## CCHCHCHCO adsorbed on the Co (0001) facet
rev-vdW-DF2 results
shortest bond from adsorbate C to surface Co: 1.84 Å
shortest bond from adsorbate O to surface Co: 2.11 Å
longest C-C bond length within the adsorbate: 1.45 Å
C-H bond length within the adsorbate: 1.09 Å
C-O bond length within the adsorbate: 1.32 Å

## Al/Co-terminated CoAl(110) with adsorbed CH₃CH(CH₃)NCHCHNC(CH)CH₃
rev-vdW-DF2 results
shortest bond from adsorbate C to surface Co: 1.97 Å
shortest bond from adsorbate C to surface Al: 2.27 Å
shortest bond from adsorbate N to surface Al: 1.90 Å
shortest bond from adsorbate N to surface Co: 2.01 Å
longest C-C bond length within the adsorbate: 1.53 Å
longest C-N bond length within the adsorbate: 1.50 Å